First-principles data

the gas-phase oxidative addition Ru(PhEt) + Si2H6 → Ru(PhEt)(SiH3)2, PhEt: ethylbenzene; ωB97X-D3(BJ) (ωB97X-V for some structures) (remark: a species has a lower, rearranged form; the bond is only partly broken in the product; a species is a high-lying triplet, not what would really form); reaction entropy at 298 K and 1 bar -163.8 J/(mol K); zero-point contribution to the reaction enthalpy 9.0 kJ/mol
gas-phase reaction Ru(cyclo[CHCHCHCHN])(EtCp) + SiH(NH2)3 → RuH(cyclo[CHCHCHCHN]) + Si(NH2)3(cyclo[C(CH2CH3)CHCHCHCH]), second reactant: a molecular model of a hydride on nitride; surface modeled: silicon nitride; ωB97X-D3(BJ); reaction entropy at 298 K and 1 bar 25.5 J/(mol K); zero-point contribution to the reaction enthalpy -9.3 kJ/mol
the gas-phase addition WOCl4 + SiH4 → WH(SiH3O)Cl4; ωB97X-D3(BJ); reaction entropy at 298 K and 1 bar -126.6 J/(mol K); zero-point contribution to the reaction enthalpy 10.7 kJ/mol
ScCl₃ + Zn(C₂H₅)₂ → Sc(C₂H₅)Cl₂ + Zn(C₂H₅)Cl (gas-phase ligand exchange); ωB97X-D3(BJ); reaction entropy at 298 K and 1 bar 9.4 J/(mol K); zero-point contribution to the reaction enthalpy -2.8 kJ/mol
gas-phase reaction Hf(N(CH3)2)3Cp + cyclo[NHSiH2NHSiH2] → Hf(cyclo[NSiH2NHSiH2])(N(CH3)2)3 + CpH, second reactant: a molecular model of a silazane ring of two Si; surface modeled: silicon nitride; ωB97X-D3(BJ) (remark: a structure keeps a stray imaginary mode); reaction entropy at 298 K and 1 bar 29.1 J/(mol K); zero-point contribution to the reaction enthalpy -4.4 kJ/mol
the gas-phase protolysis SiH2Cl2 + HCOOH → SiH2ClOCHO + HCl; ωB97X-D3(BJ); reaction entropy at 298 K and 1 bar -17.5 J/(mol K); zero-point contribution to the reaction enthalpy -10.6 kJ/mol
protolytic elimination of HCl from MoOCl₄ + CH₃OH to form MoO(CH₃O)Cl₃ in the gas phase; ωB97X-D3(BJ); reaction entropy at 298 K and 1 bar -14.1 J/(mol K); zero-point contribution to the reaction enthalpy -8.9 kJ/mol
the gas-phase ligand exchange MoO2Br2 + AlH(CH3)2 → MoH(O)2Br + Al(CH3)2Br; ωB97X-D3(BJ); reaction entropy at 298 K and 1 bar 9.5 J/(mol K); zero-point contribution to the reaction enthalpy 3.1 kJ/mol
gas-phase reaction SiCl(CH3)3 + Si(NH2)4 → Si(CH3)3(NHSi(NH2)3) + HCl, second reactant: a molecular model of an amino group; surface modeled: silicon nitride; ωB97X-D3(BJ); reaction entropy at 298 K and 1 bar -11.2 J/(mol K); zero-point contribution to the reaction enthalpy -10.7 kJ/mol
the gas-phase reaction SiCl(CH3)3 + Si(O)(OSiH3)3 → SiCl(CH2)(CH3)2 + Si(OH)(OSiH3)3, second reactant: a molecular model of a non-bridging oxygen, which is an Si-O radical; surface modeled: silica; ωB97X-D3(BJ); reaction entropy at 298 K and 1 bar 8.4 J/(mol K); zero-point contribution to the reaction enthalpy -4.7 kJ/mol
NbF₅ + SiH₂Cl₂ → NbHF₄ + SiHCl₂F (gas-phase ligand exchange); ωB97X-D3(BJ); reaction entropy at 298 K and 1 bar 14.1 J/(mol K); zero-point contribution to the reaction enthalpy 0.2 kJ/mol
gas-phase reaction Ti(N(CH3)2)4 + Si(OH)(NH2)3 → Ti(OSi(NH2)3)(N(CH3)2)3 + HN(CH3)2, second reactant: a molecular model of a silanol on nitride; surface modeled: silicon nitride; ωB97X-D3(BJ); reaction entropy at 298 K and 1 bar -12.3 J/(mol K); zero-point contribution to the reaction enthalpy 5.6 kJ/mol
formation of CoHI(CO)₃ from Co(CO)₃ and HI by gas-phase oxidative addition; ωB97X-D3(BJ) (remark: the path may end in a higher isomer of the product); reaction entropy at 298 K and 1 bar -135.9 J/(mol K); zero-point contribution to the reaction enthalpy 9.0 kJ/mol
reaction WO₂Cl₂(g) + SiH₄(g) → WO₂(SiH₃)Cl(g) + HCl(g); ωB97X-D3(BJ); reaction entropy at 298 K and 1 bar 18.3 J/(mol K); zero-point contribution to the reaction enthalpy -3.3 kJ/mol
gas-phase oxidative addition Ru(tmm)(CO)2 + HI → RuH(tmm)I(CO)2, tmm: trimethylenemethane; ωB97X-D3(BJ) (remark: a species has a lower, rearranged form; a species is a high-lying triplet, not what would really form); reaction entropy at 298 K and 1 bar -116.8 J/(mol K); zero-point contribution to the reaction enthalpy -0.2 kJ/mol
the gas-phase ligand exchange RhCl(PF3)2 + AlI3 → RhI(PF3)2 + AlClI2; ωB97X-D3(BJ); reaction entropy at 298 K and 1 bar 5.6 J/(mol K); zero-point contribution to the reaction enthalpy 0.1 kJ/mol